monoclinic Pb5CdS6 (C2/m, monoclinic) was studied in HISS+SOC, where its calculated electronic band gap equals 1.04 eV.
A (010) film of Bi5Sb7 (about 13 Å thick ({11-20} on the underlying hexagonal axes), with P for the outermost Sb) was studied in HISS, where its calculated direct band gap equals 0.683 eV.
Within r²SCAN+D3(BJ)-ATM, a (10-10) slab of rhombohedral Mg5Bi (R32, rhombohedral) (slab thickness = 6.4 Å) (remark: doubtful: it includes the strain energy of another functional's geometry) is found to have a surface formation energy of 0.68 J m⁻².
Within r²SCAN+D3(BJ), a (100) slab of tetragonal ordered Cd0.8Hg0.2Se (I-4m2, tetragonal) (slab thickness = 8.6 Å) (remark: doubtful: it includes the strain energy of another functional's geometry) is found to have a surface formation energy of 0.43 J m⁻².